Within GGA-PBEsol, the band of the bend of SiH bonded to Ru and three Si (the higher in wavenumber of 2 such; one mode per cell) at the reacting site after the step Si-H* + RuCp2 → Si-Ru(C5H5)* + CpH on dimerized Si(100) slab (2×1 reconstruction, one terminal H per dimer atom) (supercell cross-section 1.2 nm²) (remark: the product may have lower forms) is found to have a harmonic frequency of 715 cm^-1.
A carbon interstitial ($\mathrm{C_{i}}$) in baddeleyite-type HfO$_2$ (charge +2, C1 symmetry, local vibrational mode: the 2nd highest of 3, an asymmetric O-C-O stretch) was studied in r²SCAN (remark: its lab check passed, but had no case like this), where its harmonic vibrational frequency equals 1156 cm^-1, its harmonic vibrational wavenumber after ¹²C → ¹³C isotopic substitution of the defect's C equals 1125 cm^-1 and its harmonic wavenumber after ¹⁶O → ¹⁸O isotopic substitution of one oxygen atom 1.33 Å from the defect's carbon equals 1141 cm^-1.